Simulation summary

formula  symmetry  functional  remark  net spin moment [μB/atom]
BaMnF4  Cmc21  DFT-LDA  in its own antiferromagnetic order  0.00